| compound | case | functional | remark | result |
|---|---|---|---|---|
| CH3CH2CH2C adsorbed on Ni/Si-terminated NiSi(010) (axes b < a < c) | - | r2SCAN+rVV10//rev-vdW-DF2 | the same calculation in rev-vdW-DF2 missed its lab check | E_f (vs. CH4(g), H2(g)) 2.75 eV |
| gaseous Ge(SH)⁻ | triplet, anion of: (sulfanyl)germanium | ωB97X-D3(BJ) | - | Hirshfeld atomic charge of Ge -0.60 e; Hirshfeld charge of the sulfanyl group -0.40 e; Ge Hirshfeld spin population 1.82; Hirshfeld spin population on the sulfanyl ligand 0.18 |